When BiAcO$_3$ (No. 14) is calculated with r2SCAN+rVV10, the density is 9.49 g/cm³, the energy above competing phases is 25 meV/atom and the cohesive energy is 5.52 eV/atom.
When Sb$_2$Si$_3$O$_9$ (No. 176) (scheme: MBD-FI, parts: layers) is calculated with HSE06+MBD-FI (on r2SCAN+D4's structures), the exfoliation energy in HSE06+MBD-FI is 35.54 meV/Å².
We ran r2SCAN on InZn$_2$Sc$_2$ (No. 127) and found that its net moment is 0.0 μB per atom.
We ran HSE06 on ZrY$_2$O$_5$ (No. 62) and found that its calculated band gap is 5.5 eV.
We ran HSE06 on orthorhombic InGdO$_3$ and found that its calculated least direct gap is 4.23 eV.
We ran r2SCAN+rVV10 on layered CrLiO$_2$ (No. 166) and found that its energy of formation is -2.5 eV per atom.
We ran r2SCAN, against HSE06's band edges on interstitial Se (Se$_\text{i}$) in pyrochlore Sc$_2$Si$_2$O$_7$ (No. 227) and found that its defect's donor level, below the conduction-band bottom is 2.51 eV, its defect's acceptor level, above the valence-band top is 3.85 eV and its defect's deepest level, from the nearer band edge is 2.51 eV.
When La$_4$Sb$_3$S (No. 13) is calculated with r2SCAN, the density is 6.02 g/cm³, the energy above competing phases is 29 meV/atom, the cohesive energy is 5.02 eV/atom and the states at Fermi level is 0.32 per eV per atom.
We ran r2SCAN on the (010) surface of Sc5Si6 (Cmmm) and found that its surface energy is 1.2 J/m².
When MoMg$_3$O$_6$ (No. 146) is calculated with HSE06, the volume is 10 Å³ per atom.
We ran r2SCAN on BaNb2O3(PO4)2 (R-3m) and found that its bulk modulus is 86 GPa.
When a neutral Sc vacancy in ScCrO3 (R-3) (Sc-rich) is calculated with r2SCAN, the defect formation energy is 9.8 eV.
We ran r2SCAN on CsZnP (P4/nmm) and found that its bulk modulus is 20 GPa.
We ran the study of adsorption in HSE06+D4 (starting from r2SCAN's structures) on the (110) surface of FeSi2 (Cmce) and found that its adsorption energy of H by HSE06+D4 is -0.84 eV.
We ran HSE06 on ZrGe$_2$O$_6$ (No. 15) and found that its calculated band gap is 6.0 eV.
We ran the study of adsorption in HSE06+D4 (starting from r2SCAN+rVV10's structures) on the (001) surface plane of Sm$_{10}$Te$_{19}$ (No. 86) and found that its adsorption energy of O by HSE06+D4 is 0.49 eV, its adsorption energy of S by HSE06+D4 is -0.52 eV and its adsorption energy of O less that of S by HSE06+D4 is 1.014 eV.
When the (0001) surface plane of Ga$_2$AgLi$_2$ (No. 166) is calculated with r2SCAN, the surface energy is 0.6 J/m².
When the (10-10) surface of Sr17ScCu18P18 (P-3m1) is calculated with r2SCAN, the surface energy is 0.8 J/m².
When the (10-10) surface plane of D019 Ir$_3$W is calculated with r2SCAN, the surface energy is 3.1 J/m².
We ran HSE06+D3 on HgZn2Te3 (Cc) and found that its calculated least direct gap is 1.56 eV, its calculated band gap with spin-orbit coupling is 1.25 eV, its density is 6.74 g/cm³ and its energy above competing phases is 3 meV/atom.
We ran r2SCAN+rVV10 on the (221) surface plane of Zr$_2$ScSb (No. 131) and found that its surface energy is 1.5 J/m².
We ran r2SCAN on L13 CuPt$_3$ and found that its net moment is 0.0 μB per atom.
When CuPtTe4 (P2/m) is calculated with r2SCAN, the volume is 25 Å³ per atom.
We ran r2SCAN on the (331) surface plane of magnesioferrite (Fe$_2$MgO$_4$) (remark: may be polar) and found that its surface energy is 1.4 J/m².